DFT results

orthorhombic barium oxide (Ba$_3$O) in C222$_1$ by r2SCAN meta-GGA -> D$_{calc}$ 4.48 g/cm^3, energy relative to the most stable decomposition products 161 meV atom⁻¹, E$_{coh}$ 3.47 eV atom⁻¹, D(E$_F$) 0.47 per eV per atom
rhombohedral Pt$_2$BP$_7$F$_{24}$ in R3m by HSE06+D3 -> calculated E$_g$^SOC 3.89 eV, D$_{calc}$ 3.16 g/cm^3, energy relative to the most stable decomposition products 68 meV atom⁻¹